Simulation summary

reduced-density amorphous InGaZnO4 (ρ = 5.53 g cm⁻³), O atom (bonded to 1 In, 1 Ga and 2 Zn at 1.87 to 2.29 Å), defect-free, quenched sample 6 by LAK on r²SCAN geometries (remark: such values missed their lab check; a learned potential made the glass) -> C_Q (e²qQ/h) of ¹⁷O 1.46 MHz
amorphous In-Ga-Zn-O (In:Ga:Zn = 1:2:1), Ga atom (bonded to 4 O; 3.63 Å from the defect) at an O vacancy (charge +2; the missing O was bonded to 2 In and 1 Ga; nearest metals Ga at 2.0 Å, In at 2.0 Å, In at 2.9 Å, In at 3.4 Å and Ga at 3.5 Å) by DFT-r2SCAN (remark: such values missed their lab check; a learned potential made the glass; includes a lasting rearrangement of the glass) -> ⁷¹Ga QCC (C_Q) 13.7 MHz, quadrupolar asymmetry 0.17